r²SCAN+D3(BJ) run on S₄Se₄Sn₃Ta [#10], iodine at the selenium position (next to 3 Sn), 1 in 8 finished: a-axis lattice constant = 6.593 angstrom, b = 3.708 angstrom, cell parameter along the c axis = 12.27 angstrom, average distance from the impurity site to the 3 nearest atoms = 3.018 angstrom, change in cell volume per atom = 3.116 %
rVV10 run on CuZrI6 [C2] (remark: doubtful: the moment doesn't fit the electron count, so bands are partly filled on this k-mesh) finished: average DOS within approximately ±0.4 eV of the Fermi level = 0.671 states/eV per atom, DOS spin polarization near E_F = -8.44 %, largest on-site spin moment = 0.231 Bohr magnetons
DFT-PBEsol run on TaNb5W2 [I4/mmm], (100) surface, 4.6 Å film finished: surface formation energy = 2.7 J/m^2
DFT-PBEsol run on Mg6Ga2N [Fm-3m], (111) surface, 9.9 Å film finished: average DOS within approximately ±0.2 eV of the Fermi level = 0.491 states/eV per atom